Calculated properties

| compound | space group | functional | remark | formation energy referenced to the R3m phases of Ge2SiN4 and Ge2SnN4 [meV atom⁻¹] |
|---|---|---|---|---|
| Ge4 N8 Si1 Sn1 | R3m, no. 160 | HSE06 hybrid DFT | doubtful: it includes the strain energy of another functional's geometry | 56.6 |